[LDA] Ti2SnGeO8 (space group Cmm2), in the Si2SnGeO8 lattice: electron effective mass = 1.08 m_e
[GGA-PBEsol] CuZnGaSb2 (space group Pmmm) (remark: doubtful: it includes the strain energy of another functional's geometry): formation energy = 0.20 eV/atom
[GGA-PBE] In3GaN4 (space group Pm): shortest distance from N to its first shell of neighbours = 1.972 Å, longest distance from N to its first shell of neighbours = 2.227 Å
[SevenNet-l3i5 (machine-learned potential)] RhPt (space group R-3m), (10-10) biaxial strain, ε = -4.5%: volume = 14.5 Å³/atom
[PBE+D3(BJ)] Bi4AsTe4Cl (space group C2/m): lattice constant a = 19.70 Å, lattice constant b = 4.292 Å, lattice constant c = 7.455 Å, density = 7.729 g/cm³, mean distance to the nearest neighbour = 3.034 Å, β of the conventional cell = 96.84 °
[r²SCAN] ScCrFeCoO6 (space group R3), strained +2.25% in shear between [1-100] and [0001]: magnetic moment = 0.80 μB/atom
[r2SCAN+rVV10] TiTaWN3 (space group Pm) (remark: doubtful: it includes the strain energy of another functional's geometry): formation energy = -1.32 eV/atom
[GGA-PBE] Sn2Sc2Se5 (space group Cm): electron effective mass = 0.89 m_e
[GGA-PBE] HfZrS4 (space group Pmmn): density = 5.332 g/cm³, mean distance to the nearest neighbour = 2.545 Å, lattice constant a = 4.395 Å, lattice constant b = 4.401 Å, lattice constant c = 12.81 Å, mean distance from the S site to its 2 nearest neighbours = 2.545 Å
[r²SCAN] HfZrPtAl (space group F-43m): density of states within about 0.2 eV of the Fermi level = 1.491 states/eV per atom, mean Fermi velocity = 2.472 10⁵ m/s
[GFN1-xTB (tight binding)] Ga5NP3As (space group Cm): bulk modulus = 68 GPa
[GGA-PBE] InGaAlSb3 (space group Imm2), strained +4.5% in shear between [010] and [100] (remark: without LO-TO splitting): highest zone-center phonon = 308 cm-1
[GGA-PBEsol] monoclinic aluminum niobate (space group C2/m), (001) biaxial strain, ε = -4.5%: calculated smallest direct gap = 3.814 eV
[HSE06@PBE] beta-gallium oxide, uniaxial strain ∥ [010]: +2%: calculated band gap = 3.57 eV [experiment: unstrained Ga2O3 (β, C2/m): band gap 4.7 eV]
[GGA-PBE] LiC (space group Immm), -1.5% uniaxial strain along [001]: calculated smallest direct gap = 3.623 eV
[PBE+U] Na4AuNiO5 (space group Cmcm): formation energy = -1.33 eV/atom